Calculations on LuScNb₂O₈ (space group P2) with LDA (remark: doubtful: it includes the strain energy of another functional's geometry) yield an energy of formation of -3.48 eV/atom.